Calculated properties

[r2SCAN+rVV10] Al(OiPr)3 adsorbed on bare Cu(111), coverage 0.67 per nm², intact: length of the shortest adsorbate-to-surface Al-Cu bond = 2.39 angstrom, length of the shortest adsorbate-to-surface O-Cu bond = 2.09 angstrom, largest Al-O bond length change upon adsorption = 0.113 angstrom, largest C-O bond length change upon adsorption = 0.028 angstrom, largest C-H bond length change upon adsorption = 0.017 angstrom
[rev-vdW-DF2] AlH3 adsorbate on the aluminum-terminated (001) face of θ-CuAl2: d(Al_ads–Cu_surf), shortest = 2.54 angstrom, shortest bond from adsorbate Al to surface Al = 2.61 angstrom, d(H_ads–Al_surf), shortest = 1.73 angstrom, r_max(Al–H), adsorbate-internal bonds = 1.83 angstrom